α-cristobalite SiO2(101) slab with 4.9 single Si–OH groups per square nanometer of surface, reaction O-H* + SiH3Me → O-SiH2Me* + H2 (first ligand exchange), lateral cell size 1.63 nm²
functional: HSE06-D3(BJ)//r2SCAN+rVV10
calculated pre-reaction bandgap of the thin slab with surface states included: 7.75 eV
highest occupied orbital energy E_HOMO of the unreacted slab (vacuum level at zero): -9.19 eV
vacuum-aligned lowest empty level of the slab before the surface reaction: -1.44 eV
calculated transition-state bandgap of the thin slab with surface states included: 6.06 eV
calculated thin-slab band gap including surface states after the reaction and removal of any gaseous product: 7.43 eV
slab HOMO energy vs. vacuum after reaction (any gas-phase product removed): -8.59 eV

β-Si3N4(0001) functionalized with 6.0 NH2 and 6.0 NH per square nanometer, reaction N-Si(SiCl3)Cl2* + NH2 → N-Si(SiCl3)Cl(NH2)* + Cl (ligand's substitution by a radical; following N-H* + Si2Cl6 → N-Si(SiCl3)Cl2* + HCl; the grafted Si is bonded to one NH of the surface; SiCl3 = trichlorosilyl), lateral cell size 1.50 nm²
functional: r2SCAN+rVV10
calculated thin-slab band gap including surface states after the reaction and removal of any gaseous product: 3.59 eV

NH2/H-terminated Si(100)-(2×1) (one of each per dimer, all NH2 on one side of the row), etch step (*Si)2(*SiH)Si(NH2) + HCl(g) → (*Si)(*SiH)SiCl(NH2) + *SiH (HCl breaking the Si-Si back bond), 1.18 nm² slab model
functional: HSE06-D3(BJ)//r2SCAN+rVV10
remark: its k-points omit Γ, so the gap may be too wide
calculated pre-reaction bandgap of the thin slab with surface states: 1.96 eV
slab valence band maximum (VBM) including surface states, relative to vacuum, before reaction: -4.82 eV
LUMO level of the slab before the etch step (E_vac = 0): -2.86 eV
calculated thin-slab band gap including surface states after the reaction step and removal of any gaseous product: 2.09 eV
slab HOMO energy vs. vacuum after reaction, with any gas-phase product removed: -4.95 eV
vacuum-referenced energy of the slab's lowest unoccupied state after reaction and desorption of any volatile product: -2.86 eV